PET-MAD-S 1.6 (machine-learned potential) run on Hf₂MoPd in P4/mmm, no. 123 finished: bulk modulus = 139 GPa
rVV10 run on Zr₃S₂Se₄ in P3m1, no. 156 finished: bulk modulus = 37 GPa
GGA-PBEsol run on Y3AsTe2 in P-3m1 finished: bulk modulus = 72 GPa
rVV10 run on ZrGeS₃Se in Cmc2₁, no. 36 finished: bulk modulus = 32 GPa
HSE run on VRu2Zn in P4/mmm finished: bulk modulus = 238 GPa
PET-MAD-S 1.6 (machine-learned potential) run on CaLa₂SnN in P4/mmm, no. 123 finished: bulk modulus = 73 GPa
GGA-PBEsol run on Ca3SrO4 in Cmmm finished: bulk modulus = 109 GPa
DFT-LDA run on ZnCd₃STe₃ in P3m1, no. 156 finished: bulk modulus = 48 GPa
GGA-PBEsol run on In₅AlP₄As₂ in P3m1, no. 156 finished: bulk modulus = 59 GPa
GGA-PBEsol run on BaSr2CaS4 in P2/m finished: bulk modulus = 53 GPa
HSEsol run on Pb₃WO₆ in C2/m, no. 12 finished: bulk modulus = 85 GPa
PET-OMAD-S (machine-learned potential) run on Cd₅OTe₄ in I4̄m2, no. 119 finished: bulk modulus = 48 GPa
GGA-PBEsol run on Ru₃Al₅ in I4mm, no. 107 finished: bulk modulus = 169 GPa
PET-MAD-S 1.6+D3(BJ) (machine-learned potential) run on Sr₂TeI₂ in P3̄m1, no. 164 finished: bulk modulus = 17 GPa
MACE-MPA-0 (machine-learned potential) run on NbW3Si8 in Pmmm finished: bulk modulus = 275 GPa
r²SCAN run on Ge₃C in P3̄m1, no. 164 finished: bulk modulus = 96 GPa